Computed values

Q: What does DFT (LDA) give for W substituting for Zn (WZn) in ZnTe in P6422 (1 in 12) (remark: doubtful: the moment doesn't fit the electron count, so bands are partly filled on this k-mesh)?
A: The net spin moment of the cell is 2.556 μB and the largest spin moment on one atom is 1.896 μB.

Task: estimate the DFT-r2SCAN result for W substituting for Pt in VPt3 in Pm-3m (1 in 24) (remark: doubtful).
Answer: net spin moment of the cell 12.18 μB

Q: What does HSE12s give for Mn substituting for Ti (MnTi) in In2ZnTi in P4/mmm (12.5% Mn) (remark: doubtful)?
A: The net spin moment of the cell is 4.164 μB.

Q: What does rVV10 give for P substituting for Se (PSe) (site 1 of 3) in PtSn2S3Se3 in P3m1 (1 in 12) (remark: doubtful: it relaxed to a cell whose proportions differ from the given one's by over 8%)?
A: The net spin moment of the cell is 0.552 μB and the largest spin moment on one atom is 0.043 μB.

Task: estimate the r2SCAN+D3(BJ) result for Nb substituting for Mo (NbMo) in MoRb2O2S2 in C2/c (1 in 4).
Answer: net spin moment of the cell 1 μB and largest spin moment on one atom 0.344 μB

Task: estimate the rSCAN result for O substituting for As (OAs) in IrAsTe in P213 (1 in 8) (remark: doubtful: the moment doesn't fit the electron count, so bands are partly filled on this k-mesh).
Answer: net spin moment of the cell 0.778 μB and largest spin moment on one atom 0.181 μB

Q: What does SOGGA give for W substituting for La (WLa) in delafossite CuLaO2 in R-3m (1 in 8)?
A: The net spin moment of the cell is 2.968 μB and the largest spin moment on one atom is 2.056 μB.

Q: What does optPBE-vdW give for Si substituting for S (SiS) (site 1 of 3) in 6H-ZnS in P63mc (1 in 24) (remark: doubtful: the moment doesn't fit the electron count, so bands are partly filled on this k-mesh)?
A: The net spin moment of the cell is 0.624 μB and the largest spin moment on one atom is 0.119 μB.

Task: estimate the DFT-PBEsol result for Ti substituting for In in Cu2InAlS2Se2 in P1 (1 in 4).
Answer: net spin moment of the cell 0.995 μB and largest spin moment on one atom 0.803 μB

Task: estimate the DFT-PBEsol result for Au substituting for Pd (AuPd) in PdRb2H4 in P42/mnm (1 in 8).
Answer: net spin moment of the cell 0.981 μB and largest spin moment on one atom 0.011 μB

Q: What does DFT-r2SCAN give for the neutral vanadium vacancy (Vac_V) in VTaO5 in P4/nmm (28-atom cell)?
A: The net spin moment of the cell is 5 μB and the largest spin moment on one atom is 0.964 μB.

Task: estimate the DFT-r2SCAN result for the neutral O vacancy (VO) (2-fold site) in MnBa3Ge2O8 in P-3m1 (28-atom cell).
Answer: net spin moment of the cell 9.999 μB and largest spin moment on one atom 4.524 μB

Task: estimate the DFT-r2SCAN result for F substituting for O (FO) (next to 2 Mn and 1 W) in WHfMn2O8 in Cmmm (1 in 16) (remark: not the ground state).
Answer: net spin moment of the cell 17 μB and largest spin moment on one atom 4.181 μB

Task: estimate the DFT-PBEsol result for Ti substituting for Ta (Ti_Ta) (site 1 of 2) in VNbTa2O10 in Amm2 (1 in 4).
Answer: net spin moment of the cell 1 μB and largest spin moment on one atom 0.090 μB

Task: estimate the DFT-r2SCAN result for S substituting for Cl (SCl) in AgLiCl2 in P-4m2 (1 in 16).
Answer: net spin moment of the cell 1 μB and largest spin moment on one atom 0.405 μB

Task: estimate the r2SCAN+rVV10 result for Cr substituting for Ca (CrCa) in monoclinic CaGe2O5 (1 in 4).
Answer: net spin moment of the cell 4 μB and largest spin moment on one atom 3.302 μB

Task: estimate the PBEsol+D3(BJ) result for the neutral As vacancy (VAs) (site 2 of 6) in Al6GaPAs6 in R3m (42-atom cell) (remark: doubtful: the moment doesn't fit the electron count, so bands are partly filled on this k-mesh).
Answer: net spin moment of the cell 0.751 μB and largest spin moment on one atom 0.184 μB

Task: estimate the optB86b-vdW result for Sb substituting for Cd (SbCd) in ZnCdMg2Te4 in I-42m (1 in 4) (remark: doubtful).
Answer: net spin moment of the cell 0.241 μB and largest spin moment on one atom 0.058 μB

Task: estimate the DD-RSH-CAM result for Pb substituting for In (PbIn) in InAg2NaCl6 in R3 (1 in 4) (remark: doubtful).
Answer: net spin moment of the cell 1 μB

Q: What does DFT (LDA) give for Ca substituting for Mo in wolframite-type NiMoO4 in P2/c (12.5% Ca) (remark: not the ground state)?
A: The net spin moment of the cell is 12 μB and the largest spin moment on one atom is 1.434 μB.

Q: What does DFT-r2SCAN give for a neutral Cu interstitial in K3InCl6 in R-3 (30-atom cell)?
A: The net spin moment of the cell is 1 μB and the largest spin moment on one atom is 0.236 μB.

Q: What does HSE03 give for V substituting for Sc in NiAs-type ScTe in P63/mmc (1 in 24)?
A: The net spin moment of the cell is 2.277 μB and the largest spin moment on one atom is 2.719 μB.

Q: What does GAM give for Li substituting for Mg (LiMg) in MnMg2O3 in C2/m (1 in 8)?
A: The net spin moment of the cell is 0.987 μB and the largest spin moment on one atom is 4.496 μB.

Q: What does r2SCAN+D3(BJ) give for the neutral Cr vacancy (VCr) in CrTe2I in C2/m (24-atom cell) (remark: doubtful)?
A: The net spin moment of the cell is 12 μB and the largest spin moment on one atom is 3.282 μB.